DFT results

[HSE06+BSE] Sn5Ge3O8 (I4mm, No. 107): median of the optical transition energies = 4.281 eV
[rev-vdW-DF2] SNF (P-421c, No. 114): median of the optical transition energies = 7.740 eV